PET-OMAD-S (machine-learned potential) run on Ir₃PtCu₄ (space group P4/mmm) finished: min. optical phonon freq. at Γ (imag. as negative) = 48.65 1/cm
N12-SX run on Pb₅Se₃Te₂ (space group Immm) finished: theoretical bandgap = 0.86 eV
OFR2 run on HfTi₃ (space group P4/mmm) finished: average volume per atom = 18.2 Å3/atom
PBE0 run on Zr₂TiPt₃GeSi₂ (space group Imm2), [010], [001] shear strain component = +2.25% finished: theoretical direct gap Eg,dir = 2.561 eV